When FeCr₂Te₄ [C2/m] is calculated with DFT-PBEsol, the average current spin polarisation with electron–phonon scattering alone is 0.00 %, the highest spin polarisation of the phonon-limited conductivity along any direction is 21 %, the unsigned mean current spin polarisation with phonon scattering alone is 0.00 % and the e-ph-limited resistivity at room temperature, minimised over current direction is 68.59 micro-ohm cm.